In experiments on HgTe (zincblende, F-43m), the bulk modulus is 42.3 GPa. DFT (PBEsol) gives wurtzite mercuric telluride a bulk modulus K of 41 GPa.